DFT results

## natisite-type lithium vanadyl silicate, element: V
PBEsol+U+V (U and V by linear response) results
band gap by PBEsol+U+V: 4.15 eV

## La6CoO12 (space group R-3), element: Co
PBEsol+U+V (U and V by linear response) results
band gap by PBEsol+U+V: 0.55 eV

## MoV$_{3}$O$_{6}$ (space group R3), element: Mo
PBEsol+U+V (U and V by linear response) results
band gap by PBEsol+U+V: 2.89 eV

## NaSr2IrO6 (space group P21/c), element: Ir
PBEsol+U+V (U and V by linear response) results
band gap by PBEsol+U+V: 0.79 eV